Calculated properties

formula; system; method; remark; ΔE_ads (negative means binding) [eV]
Zr(NEtMe)4 adsorbed on amorphous SiO2 with 4.1 Si-CH3 per nm²; molecular adsorbate, areal density 0.69 nm⁻²; rev-vdW-DF2//r²SCAN+rVV10; "not checked against measurements; one small patch, and a learned potential made the glass"; -0.79